Crystal	Case	Theory	Remark	Reaction energy from total electronic energies [eV]	Free energy of reaction, ΔGr, at 200 °C and a partial pressure of 1 bar for each gas [eV]	Free energy of reaction, ΔGr, at 300 °C and a partial pressure of 1 bar for each gas [eV]	Free energy of reaction, ΔGr, at 400 °C and a partial pressure of 1 bar for each gas [eV]
reaction 10/3 RhAl(s) + [RhCl(CO)2]2(g) → 4/3 Al2O3(s) + 16/3 Rh(s) + 4 C(s) + 1/3 [AlCl3]2(g)	-	optB88-vdW//rev-vdW-DF2	this method missed its lab check, putting depositions too far uphill	-11.57	-10.01	-9.70	-9.39
reaction 4 [Al(N(CH3)2)3]2(g) + TaI5(g) → Al3Ta(s) + 5 Al(N(CH3)2)2I(g) + 7 HN(CH3)2(g) + 7 CH3NCH2(g)	-	r2SCAN+rVV10//rev-vdW-DF2	this method missed its lab check, putting depositions too far uphill	17.70	4.86	2.38	-0.08
reaction 1/3 [CuCl]3(g) + 1/3 NH3(g) → Cu(s) + 1/6 N2(g) + HCl(g)	-	RPBE//rev-vdW-DF2	this method missed its lab check, putting depositions too far uphill	0.26	-0.08	-0.14	-0.19
reaction Rh(s) + Al(CH3)3(g) → RhAl(s) + 3/4 C(s) + 9/4 CH4(g)	-	r2SCAN+rVV10//rev-vdW-DF2	this method missed its lab check, putting depositions too far uphill	-3.62	-3.93	-4.00	-4.06
the reaction Ru(tmm)(CO)3(g) + 6 AlH3(N(CH3)3)(g) → RuAl6(s) + CH3C(CH2)CH3(g) + 6 N(CH3)3(g) + 3 CO(g) + 8 H2(g)	tmm: trimethylenemethane	RPBE//rev-vdW-DF2	this method missed its lab check, putting depositions too far uphill	-2.43	-9.38	-10.76	-12.14
reaction 2 RuCp2(g) + 3 SiHCl3(g) + 13 H2(g) → Ru2Si3(s) + 10 C2H4(g) + 9 HCl(g)	-	r2SCAN+rVV10//rev-vdW-DF2	this method missed its lab check, putting depositions too far uphill	3.37	2.22	1.70	1.22
reaction 2 Co(CH2CHCH2)(CO)3(g) + 1/2 Si2Cl6(g) + 5/2 H2(g) → Co2Si(s) + 3/2 CH3CHCH2(g) + 3/4 C2H4(g) + 6 CO(g) + 3 HCl(g)	-	rev-vdW-DF2	this method missed its lab check, putting depositions too far uphill	5.26	0.55	-0.38	-1.29
reaction NbCp(CO)4(g) + 11/3 SiH2I2(g) → NbSi2(s) + 5/3 SiI4(g) + 5/3 CH3CCH(g) + 4 CO(g) + 5/2 H2(g) + 2/3 HI(g)	-	r2SCAN+rVV10//rev-vdW-DF2	this method missed its lab check, putting depositions too far uphill	4.90	0.96	0.20	-0.55